At the r2SCAN+U level, Zn7OsW8O32 (P2) shows a net magnetic moment μ of 0.0 μB per atom. At the r2SCAN+rVV10 level, Rb2BaCr2O8 (No. 166) shows a net magnetic moment μ of 0.0 μB per atom. At the r2SCAN+rVV10 level, GeNb2Te2Se2 (P21/c) shows a net magnetic moment μ of 0.0 μB per atom. At the HSE06+D3 level, Cs6As2Se7 (No. 11) shows a net magnetic moment μ of 0.0 μB per atom. At the r2SCAN level, FeHfTe (F-43m) shows a net magnetic moment μ of 0.0 μB per atom. According to r2SCAN, Mn2FeRh4Sb (No. 139) has a net magnetic moment μ of 1.8 μB per atom. According to r2SCAN, KAg3Zn2Cl8 (Pmn21) has a net magnetic moment μ of 0.0 μB per atom. At the r2SCAN+rVV10 level, Cu2Se (Pnnm) shows a net magnetic moment μ of 0.0 μB per atom. According to r2SCAN, Y3Ru2ZnN (Fd-3m) has a net magnetic moment μ of 0.0 μB per atom. At the r2SCAN+rVV10 level, La4ZnSb2 (No. 122) shows a net magnetic moment μ of 0.0 μB per atom. According to r2SCAN+U, Ni15MnO16 (No. 2) has a net magnetic moment μ of 0.0 μB per atom. According to r2SCAN+D4, NbMoSb3Se2S2 (No. 2) has a net magnetic moment μ of 0.0 μB per atom. At the HSE06 level, delafossite LaCuO2 (R-3m) shows a net magnetic moment μ of 0.0 μB per atom. At the HSEsol level, Mg6Zn7SnTe7Se7 (No. 146) shows a net magnetic moment μ of 0.0 μB per atom. At the r2SCAN level, Ag2CdSiS4 (No. 82) shows a net magnetic moment μ of 0.0 μB per atom. According to r2SCAN, double perovskite Ba2DyTaO6 (No. 87) (remark: 4f moments left out) has a net magnetic moment μ of 0.0 μB per atom. According to r2SCAN, Lu2Zr11C12 (No. 166) has a net magnetic moment μ of 0.0 μB per atom. At the r2SCAN level, Ti11Mo5N15 (P4mm) shows a net magnetic moment μ of 0.0 μB per atom. According to r2SCAN, Hf12Al4C9 (No. 162) has a net magnetic moment μ of 0.0 μB per atom. According to r2SCAN, Y11Ta4TcO28 (P1) (remark: the magnetic order is undecided) has a net magnetic moment μ of 0.1 μB per atom. According to r2SCAN+rVV10, KYSe2 (No. 166) has a net magnetic moment μ of 0.0 μB per atom. At the r2SCAN+D4 level, ordered GeSe0.875S0.125 (No. 2) shows a net magnetic moment μ of 0.0 μB per atom. According to r2SCAN+rVV10, CsBa6ScRu4O18 (No. 156) has a net magnetic moment μ of 0.0 μB per atom. At the r2SCAN+rVV10 level, AlGeAsO6 (No. 149) shows a net magnetic moment μ of 0.0 μB per atom. According to r2SCAN, NiCuBi6 (No. 31) has a net magnetic moment μ of 0.0 μB per atom. According to r2SCANh, Zn16PbSn8Si7P32 (No. 81) has a net magnetic moment μ of 0.0 μB per atom. At the r2SCAN level, W2SiB2 (No. 59) shows a net magnetic moment μ of 0.0 μB per atom. According to r2SCAN+rVV10, Cs4Mg3GeI12 (No. 166) has a net magnetic moment μ of 0.0 μB per atom. According to r2SCAN, LiMgGeSe3 (No. 162) has a net magnetic moment μ of 0.0 μB per atom. According to HSEsol, beta-Zn3(PO4)2 (No. 14) has a net magnetic moment μ of 0.0 μB per atom. According to r2SCAN, CaY2Co (No. 62) has a net magnetic moment μ of 0.0 μB per atom. At the r2SCAN+rVV10 level, Cs2Be17FeHf18Te18 (No. 5) (remark: the magnetic order is undecided) shows a net magnetic moment μ of 0.0 μB per atom.